Formula	Case	Theory	Remark	⁷¹Ga quadrupolar coupling constant C_Q [MHz]
low-density non-crystalline InGaZnO$_{4}$ (mass density 5.53 g/cm³)	Ga atom (bonded to 4 O at 1.84 to 1.86 Å), defect-free, quenched sample 8	r²SCAN with semicore states	such values missed their lab check; a learned potential made the glass; the sign means little, as η is near 1	-7.9